## AlNi₂Fe₂ (R3̄m, no. 166)
LDA results
density of states within about 0.2 eV of the Fermi level: 1.042 states/eV per atom
spin polarisation near the Fermi level: -61.72 %
largest spin moment on one atom: 2.617 μB